DFT results

According to r2SCAN with independent particles and HSE06's gap, at long wavelengths, B4P4N4Se3 (Cm) has a zero-frequency birefringence at the independent-particle level of 0.080 and a zero-frequency IPA refractive index n(0) of 2.06.

At the r2SCAN with independent particles and HSE06's gap, at long wavelengths level, Li2CuTaS4 (P-42m) shows a zero-frequency birefringence at the independent-particle level of 0.168 and a zero-frequency IPA refractive index n(0) of 2.05.

According to r2SCAN with independent particles and HSE06's gap, at long wavelengths, As2P2S4 (C2/c) has a zero-frequency birefringence at the independent-particle level of 0.030 and a zero-frequency IPA refractive index n(0) of 2.40.

According to r2SCAN+rVV10 with independent particles and HSE06's gap, at long wavelengths, NiSc6Cl10 (P-1) has a zero-frequency birefringence at the independent-particle level of 0.123 and a zero-frequency IPA refractive index n(0) of 2.66.

According to r2SCAN with independent particles and HSE06's gap, at long wavelengths, InAlSiS4 (Fdd2) has a zero-frequency birefringence at the independent-particle level of 0.078 and a zero-frequency IPA refractive index n(0) of 2.30.

At the r2SCAN+rVV10 with independent particles and HSE06's gap, at long wavelengths level, WSi2As2P2 (R3m) shows a zero-frequency birefringence at the independent-particle level of 0.737 and a zero-frequency IPA refractive index n(0) of 3.81.

According to r2SCAN with independent particles and r2SCAN's gap, at long wavelengths, Na4SbH (Cmc21) has a zero-frequency birefringence at the independent-particle level of 0.058 and a zero-frequency IPA refractive index n(0) of 2.56.

At the r2SCAN+rVV10 with independent particles and HSE06's gap, at long wavelengths level, Sn2SiSF6 (P1) shows a zero-frequency birefringence at the independent-particle level of 0.271 and a zero-frequency IPA refractive index n(0) of 1.93.